Simulation summary

Within r2SCAN, an O atom (bonded to 4 In; 3.09 Å from the defect) at an O vacancy (charge 0; the missing O was bonded to 3 In; nearest metals In at 1.7 Å, In at 2.0 Å, In at 2.6 Å, In at 3.8 Å and In at 3.8 Å) in a-In₂O₃ (remark: not checked against measurements; a learned potential made the glass; it may ionize in a larger cell; with the core hole its sign may differ) is found to have an initial-state O 1s core-level shift (CLS) from the mean O binding energy in the defect-free film of 0.01 eV and an initial-state O 1s core-level binding energy shift relative to the same atom in the defect-free structure of 0.09 eV.
The etch step (*N)2(*NH)Si(NH2) + HF(g) + HF(g) → (*N)2(*NH)SiF + HF(g) + NH3(g) (HF replacing NH2, with a second HF as the proton's relay) on (0001) surface of β-Si₃N₄ with 6.0 NH₂ nm⁻² and 6.0 NH nm⁻² (lateral cell area of 1.50 nm²) was studied in transition-state theory on ωB97M-V//r²SCAN+rVV10 (remark: r2SCAN+rVV10 missed its lab check on barriers; a higher saddle may lie on the way; the saddle covers only a later part of the step), where its log10 of the rate constant (s⁻¹) from an intermediate at 25 °C equals -6.8, its log10 of the rate constant (s⁻¹) from an intermediate at 250 °C equals 1.6 and its log10 of the rate constant (s⁻¹) from an intermediate at 600 °C equals 6.1.
Within LDA, polar orthorhombic (Pca21) HfO2 with Mg on 3.12% of the cation sites and compensating vacancies on 1.56% of the O sites ((111) film at 0% biaxial strain, one quasi-random Hf31MgO63 cell, uniform polarization reversal with the polar and spacer layers swapping roles) (remark: not checked against measurements) is found to have a reaction energy of polarization switching, E_final − E_initial, without dopant rearrangement of 20.6 meV per formula unit and a P_s along c (ΔP/2) of 53.7 μC cm⁻².
the reaction CH3NH* → CH2NH* + H* on Si-terminated TiSi(210) (axes b < c < a) was studied in RPBE//rev-vdW-DF2, where its forward activation barrier from the adsorbed reactant equals 1.18 eV.
Within transition-state theory with Eckart tunneling on r²SCAN-D4//ωB97X-D3(BJ), the gas-phase oxidative addition Rh(C2H4)Cp + CH4 → RhH(C2H4)(CH3)Cp (remark: the same calculation in ωB97M-V missed its lab check on rates; may be far slower at low pressure) is found to have a log10 rate constant (cm3 molecule-1 s-1, 100 °C, high-P limit) of -11.3, a log10 rate constant (cm3 molecule-1 s-1, 200 °C, high-P limit) of -11.6, a log10 rate constant (cm3 molecule-1 s-1, 300 °C, high-P limit) of -11.8 and a log10 rate constant (cm3 molecule-1 s-1, 400 °C, high-P limit) of -11.9.
Within rev-vdW-DF2//r²SCAN+rVV10, the etch step (*O)3Si(CH3) + HF(g) + NH3(g) → (*O)2SiF(CH3) + *OH + NH3(g) (HF breaking the Si-O back bond, with NH3 as the proton's relay) on amorphous SiO₂ surface bearing 4.1 Si-CH₃ groups per square nanometer (at the silicon atom originally bound to oxygen at 1.61, 1.64 and 1.66 Å and to carbon at 1.84 Å, with the 1.66 Å bond being cleaved, 1.45 nm² slab model) (remark: not checked against measurements; a better way to the gas may need less; may include the release of crowding strain; one patch of a glass that a learned potential made; one site of one small amorphous model) is found to have an E_des of the gaseous product of 0.75 eV.
Within transition-state theory on RPBE, Ru on Rh(111)-supported pseudomorphic bilayer Cu (one adatom) (remark: not checked against measurements; the search for paths was incomplete; the added element's arrangement is assumed; the prefactor is assumed, and may be tenfold off) is found to have a k_ex per path, adatom ↔ surface atom (T = 25 °C) of 150000 s⁻¹, a k_ex per path, adatom ↔ surface atom (T = 100 °C) of 6.5e+06 s⁻¹, a k_ex per path, adatom ↔ surface atom (T = 250 °C) of 5e+08 s⁻¹ and a k_ex per path, adatom ↔ surface atom (T = 400 °C) of 6e+09 s⁻¹.
KAu₅ [P6/mmm] (geometry optimized at the r²SCAN level) was studied in HSE06 + Boltzmann transport with a constant mean free path (remark: the same calculation in r2SCAN missed its lab check), where its ordinary R_H at 295 K (H ∥ a, low-field limit, negative if electron-like) equals -2.17 ×10⁻¹⁰ m³/C, its ordinary Hall coefficient R_0 in the low-field limit (T = 295 K, H ∥ c, negative for electrons) equals -4.59 ×10⁻¹⁰ m³/C and its ordinary R_H at 295 K (low-field limit, directional average, negative if electron-like) equals -2.98 ×10⁻¹⁰ m³/C.
Within r²SCAN ΔSCF, an In atom (neighbours O at 2.11, 2.12, 2.16, 2.19, 2.23 and 2.34 Å; nearest metal Ga at 3.03 Å) in amorphous oxide with a metal composition of In:Ga:Zn = 2:2:1 (defect-free quenched configuration #7) (remark: not checked against measurements; a learned potential made the glass) is found to have a XPS chemical shift ΔE_b of the In 3d level relative to its mean in the defect-free film of -0.18 eV.
Within rev-vdW-DF2//r²SCAN+rVV10, the reaction Ru(PhEt)(Et-chd) → Ru(PhEt)* + Et-chd* (Ru(PhEt)(Et-chd) = (1-ethyl-1,4-cyclohexadiene)(ethylbenzene)ruthenium) on bare W(110) (1.13 nm² cell) (remark: r2SCAN+rVV10 missed its lab check on barriers; crowded by its periodic images; from a constrained structure, not a true saddle; the adsorbed molecule has a nearly broken bond) is found to have an activation barrier from the adsorbed state of 0.76 eV.
Within r2SCAN, O-site F (FO) in ordered Hf₀.₅Zr₀.₅O₂ [Pc] (ferroelectric orthorhombic phase with alternating (001) planes of Hf and Zr, q = -1, at the O site neighboring 2 Zr at 2.03–2.16 Å and 1 Hf at 2.13 Å) is found to have a net Bader charge of one oxygen atom located 2.7 Å from the centre of the defect of -1.32 e, a mean Bader charge on 2 O atoms at 2.8 Å from the defect centre of -1.33 e, a net Bader charge of one oxygen atom located 2.9 Å from the centre of the defect of -1.31 e, a net Bader charge of one oxygen atom located 3.0 Å from the centre of the defect of -1.34 e, a net Bader charge of one oxygen atom located 3.1 Å from the centre of the defect of -1.35 e and a net Bader charge of one oxygen atom located 3.2 Å from the centre of the defect of -1.31 e.
Within rev-vdW-DF2 on r²SCAN+rVV10 geometries, individual Ir atom on a free-standing 1H-MoSe₂ membrane with a defect cut from its upper face by removing one Mo and three Se atoms bonded to it (remark: the same calculation in r2SCAN+rVV10 missed its lab check) is found to have an adsorption energy at the most stable site, relative to the isolated atom (positive = bound) of 7.89 eV and a relative energy of the deepest site (zero: adatom on pristine sheet) of -4.73 eV.
Within ωB97M-V/SMD//B3LYP-D4, the aqueous reaction H3PO4 + [Al(OH)3(NH2)]⁻ → NH3 + [P(O)(OH)2(OAl(OH)3)]⁻ (1 mol dm⁻³ in pure water, undissociated forms, no explicit solvent) (remark: checked against only a few measurements) is found to have a ΔG at 25 °C of -130.3 kJ/mol and a ΔE_elec of reaction of -144.8 kJ/mol.
a-InGaZnO (In:Ga:Zn = 3:1:2) with one O atom replaced by N (site: O, original bonds: O–Zn 1.93 Å, O–Zn 1.94 Å, O–In 2.05 Å) was studied in HISS (remark: a learned potential made the glass; not checked against measurements, and a related check on crystals missed; one site in one model), where its energy of the oxygen vacancy filling reaction with half a molecule of N₂ (defect charge 0 unfilled and -1 filled, Fermi level at the conduction band minimum, negative if favoured) equals 0.52 eV and its energy of the oxygen vacancy filling reaction with half a molecule of N₂ (defect charge +2 unfilled and -1 filled, Fermi level at the conduction band minimum, negative if favoured) equals -0.32 eV.
Within r²SCAN+rVV10, wurtzite GaN alloyed with Lu at 33.3% of the cation sites ((0001) film, ε_xx = ε_yy = 0%, single SQS cell (Ga₃₂Lu₁₆N₄₈)) (remark: not checked against measurements) is found to have a clamped static relative permittivity perpendicular to the c axis of 10.44 and a clamped static relative permittivity along the c axis of 12.94.
Within HSE06, Mg-site Cr (CrMg) in MgAl₂O₄ spinel [Fd3̄m] (remark: a charge may not be stable; the carriers may be the host's own; this method missed its lab check) is found to have a highest thermodynamically stable charge state of 3 e.
the gas-phase dissociation BCl(NH2) → BCl + NH2 was studied in PBE0-D3(BJ)//ωB97X-D3(BJ) (remark: not checked against measurements), where its bond cleavage energy at 0 K equals 4.32 eV.
missing oxygen atom in amorphous In-Zn oxide with an In-to-Zn atomic ratio of 1:2 (N = 156 atoms, sample 3) was studied in HISS + transition-state theory with r²SCAN prefactors (remark: a learned potential made the glass; not checked against measurements), where its log₁₀ D_eff (cm² s⁻¹) at 100 °C, accounting for trapping in charge state 0, with the Fermi level at the conduction-band minimum equals -23.6, its log₁₀ D_eff (cm² s⁻¹) at 200 °C, accounting for trapping in charge state 0, with the Fermi level at the conduction-band minimum equals -18.6, its log₁₀ D_eff (cm² s⁻¹) at 300 °C, accounting for trapping in charge state 0, with the Fermi level at the conduction-band minimum equals -15.4 and its log₁₀ D_eff (cm² s⁻¹) at 400 °C, accounting for trapping in charge state 0, with the Fermi level at the conduction-band minimum equals -13.1.
Within rev-vdW-DF2, 2L α-In₂Se₃ (AbBcA/BaCcB, tetrahedral sides outward) (vertical pressure P_z = 1 GPa, site labels in bottom-up order, uppercase anions) (remark: not checked against measurements; a layer's own planes slip at some shifts, so it may keep its form only by symmetry; sensitive to the choice of valence shells) is found to have an interlayer separation measured between the facing planes of atoms of 2.767 Å.
(110)-oriented γ-TiAl with Al(CH₃CH(CH₂)CH₃)2F adsorbed on its Al-terminated surface was studied in detailed balance with unit sticking on rev-vdW-DF2 (remark: this method missed its lab check on binding energies), where its log₁₀ of the desorption rate coefficient in s⁻¹ at 200 °C equals 1.4, its log₁₀ of the desorption rate coefficient in s⁻¹ at 300 °C equals 4.4 and its log₁₀ of the desorption rate coefficient in s⁻¹ at 400 °C equals 6.5.
A surface O atom (bonded to 2 H and Hf; donating an H bond to Br, donating an H bond to O; 0.1 Å below the adsorbate-free surface's top heavy atom) beside reacted HBr (split into Br (with no bond to the surface) and H (on O)) on HfO₂ (amorphous, 6.7 surface OH per nm²) (θ = 0.84 nm⁻²) was studied in r²SCAN on r²SCAN+rVV10 geometries (remark: one small patch, and a learned potential made the glass; other products may be lower), where its ground-state Bader charge of O equals -1.33 e and its final-state Bader charge of O, including the core-hole charge equals -0.82 e.
The etch step *Ga + *NH2 + HBr(g) → *Ga-Br + NH3(g) (HBr turning NH2 into NH3) on (101̄0) surface of GaN with one NH₂ bonded to each outermost gallium atom and one H to each outermost nitrogen atom (periodic slab with a lateral area of 0.99 nm²) was studied in r²SCAN+rVV10, where its vibrational zero-point energy of the separated products relative to that of the separated reactants equals 0.08 eV.
Randomly placed Al atoms on Mo sites in Mo [Im-3m] (3.0 per 100 lattice sites) was studied in PBEsol, where its typical Al–Al NN distance equals 5.30 Å, its typical d_NN(Al→Mo) equals 2.72 Å and its typical Mo–Mo NN distance equals 2.68 Å.
A Zn atom (bonded to 4 O; to 5 O without the defect; 2.85 Å from the defect) at interstitial H (charge -1; as a hydroxyl; nearest metals In at 2.4 Å, Zn at 2.5 Å, Ga at 2.6 Å, Zn at 2.9 Å and In at 3.0 Å) in a-InGaZnO₄ was studied in LAK on r²SCAN geometries (remark: such values missed their lab check; a learned potential made the glass; the structure isn't a minimum in HSE06; it may ionize in a larger cell; metals trap two of the electrons, and in HSE06 such forms are almost never as stable as charge +1), where its ⁶⁷Zn quadrupolar coupling constant C_Q equals 20.6 MHz.
Within HSE06, interstitial Ru in alpha-AlF3 [R-3c] (remark: a lower state may be missing; less sure for a partly filled d or f shell; the host's gap may be too narrow; the guest may have taken a host atom's site; this method missed its lab check) is found to have a triple donor level (3+/2+) above E_v of 3.56 eV and a triple donor level (3+/2+) below E_c of 6.97 eV.
gas-phase elimination of atomic chlorine from TaCl₄Br⁺ yielding TaCl₃Br⁺ was studied in ωB97M-V//ωB97X-D3(BJ) (remark: not checked against measurements), where its fragmentation energy at 0 K equals 0.91 eV.
Within HSE06 on r²SCAN+rVV10 geometries, rock salt GaN with Er on 16.7% of the cation sites (stress-free, one quasi-random Ga40Er8N48 cell) (remark: the same calculation in r2SCAN+rVV10 missed its lab check) is found to have an energy relative to the wurtzite phase of 692.2 meV per formula unit.
Within rev-vdW-DF2, a vacancy of Ga in free-standing monolayer GaTe (remark: such values missed their lab check) is found to have a donor level (+/0) above E_v of -0.18 eV, a donor level (+/0) below E_c of 1.63 eV, a position of the +1/0 defect transition level relative to E_vac of -5.68 eV, an acceptor level (0/-) above E_v of 0.63 eV, an acceptor level (0/-) below E_c of 0.83 eV and a position of the 0/-1 defect transition level relative to E_vac of -4.87 eV.
Within rev-vdW-DF2, adsorbed SiCl₂SiCl₃ on Si-terminated CoSi₂(111) carrying 2.7 pre-adsorbed Co per nm² (simulation cell of 1.12 nm² in the surface plane) (remark: an adsorbate has partly split) is found to have a net Bader charge of the adsorbate of -0.14 e, a change in work function due to adsorption of 0.42 eV and a highest harmonic wavenumber of the adsorbate of 536 cm^-1.
A Ga atom (neighbours O at 1.83, 1.88 and 1.90 Å; H at 1.54 Å; nearest metal Ga at 2.94 Å; 1.54 Å from the defect) at an O vacancy holding one H (charge 0; as H on metal; the missing O was bonded to 2 Ga and 1 Zn; nearest metals Ga at 1.8 Å, Ga at 2.1 Å, Zn at 2.4 Å, Ga at 3.6 Å and Ga at 3.6 Å) in amorphous oxide of Ga and Zn in the atomic ratio 2:1 was studied in LAK on r²SCAN geometries (remark: not checked against measurements; a learned potential made the glass; it may ionize in a larger cell; the isotropic part lacks core polarization; this form is never the stable one in HSE06), where its isotropic average Tr(A)/3 of the ⁶⁹Ga hyperfine tensor equals 178 MHz, its smallest-magnitude principal value of the ⁶⁹Ga hyperfine tensor equals 168 MHz, its ⁶⁹Ga hyperfine principal value (intermediate in magnitude) equals 169 MHz and its largest-magnitude principal component of the gallium-69 hyperfine interaction equals 197 MHz.
An In vacancy defect (VIn) in zinc-blende InP [F4̄3m] (charge -2, spin 1/2, about C3v symmetry, nucleus: In with 4 P at 2.56 Å, 6.36 Å from the atom with the most spin, mean of 3 alike) was studied in HSE06 (remark: the isotropic part lacks core polarization), where its ¹¹⁵In isotropic hyperfine constant equals 7.03 MHz and its b(¹¹⁵In) (A∥ = a + 2b) equals 3.33 MHz.
the gas-phase dissociative ionization e⁻ + Ti(CF3)(OMe)3 → Ti(CF3)(OMe)2 + OCH3⁺ (rearranged) + 2 e⁻ was studied in PBE0-D3(BJ)//ωB97X-D3(BJ) (remark: not checked against measurements), where its thermochemical threshold E_th(0 K) equals 11.38 eV.